Calculated properties

We ran r2SCAN+rVV10//rev-vdW-DF2 on the reaction Hf(N(CH3)2)2* → Hf(N(CH3)2)* + N(CH3)2* on Si-terminated HfSi(210) (axes b < c < a) (remark: the same calculation in rev-vdW-DF2 missed its lab check; the saddle has no imaginary mode on a rigid slab) and found that its activation barrier from the adsorbed reactant is 1.72 eV. When P substituting for O (P_O) in IGZO [#10] (Ga and Zn ordered in rows, charge +2, spin 1/2, on the O site with 2 Ga and 2 Zn at a mean 2.03 Å, about C1 symmetry, nucleus: O with 1 P at 1.61 Å and 1 In at 2.20 Å, 1.61 Å from the atom with the most spin) is calculated with r2SCAN on HSE06 geometries (remark: this charge is never the stable one), the net spin on the atom (in its Voronoi cell) is 0.105 electrons. We ran HISS on interstitial O in amorphous In-Ga oxide (In:Ga = 2:1) (at a site where it rests at charge 0 as a peroxide ion, with O bonded to Ga at 2.14 Å, In at 2.24 Å, In at 2.44 Å, and O bonded to Ga at 2.05 Å, In at 2.23 Å, In at 2.40 Å, In at 2.63 Å) (remark: a learned potential made the glass; not checked against measurements, and a related check on crystals missed; one site in one model) and found that its transition level below conduction band (0/-2) is 1.72 eV and its transition level above valence band (0/-2) is 1.75 eV. We ran DD-PBE0 on r2SCAN geometries on an extra Mo atom in hydrogenated amorphous silicon nitride (SiN:H) with 20% H (charge 0, mean over cells' lowest sites) (remark: not checked against measurements; the glass is a bond-switching model; the glass settled further in some cells; this method may prefer other sites) and found that its solution energy (against a free Mo atom) is -2.27 eV. When wurtzite ZnO doped with 25% Ca on the cation sites ((0001) film, -3% biaxial strain, one Zn₃₆Ca₁₂O₄₈ SQS) is calculated with DFT-r2SCAN (remark: not checked against measurements), the lattice constant a is 3.277 Å and the lattice constant c is 5.439 Å. When RuCpEt(CO)2 adsorbed on amorphous Si2N2O with 1.7 NH2, 3.4 OH and 3.4 NH per nm² (coverage 0.85 × 10¹⁴ cm⁻², molecular state) is calculated with r2SCAN+rVV10 (remark: one small patch, and a learned potential made the glass; the surface is metastable, as it has a lower form), the net Bader charge on the adsorbate is 0.00 e and the vacuum level shift on adsorption is -0.63 eV. We ran r2SCAN+rVV10 on a slab model of the orthorhombic Pca21 ZrO₂ (111) surface (free-standing, 5 cation layers) (polar direction c, 3 O → 2 N exchanges at a density of 1 per 46 Å² on each side) (remark: not checked against measurements; it may have no barrier to the lower form; only metastable) and found that its effective coordination number in cation layer 1 (counted from the polarization's positive face) is 5.5, its effective coordination number in cation layer 2 (counted from the polarization's positive face) is 6.2, its effective coordination number in cation layer 3 (counted from the polarization's positive face) is 6.2, its effective coordination number in cation layer 4 (counted from the polarization's positive face) is 6.3 and its effective coordination number in cation layer 5 (counted from the polarization's positive face) is 5.3. When H₂S adsorbed on GaN(101̄0) carrying a single OH on every top-layer Ga and a single H on every top-layer N (coverage 1.01 × 10¹⁴ cm⁻², molecular state) is calculated with HSE06-D3//r2SCAN+rVV10 (remark: not checked against measurements), the adsorption energy (negative if bound) is -0.46 eV.